## LiAgSc₂Se₄ (space group I4̄)
GGA-PBEsol results
remark: without LO-TO splitting
highest phonon wavenumber at q = 0 (without LO–TO splitting): 310 cm^-1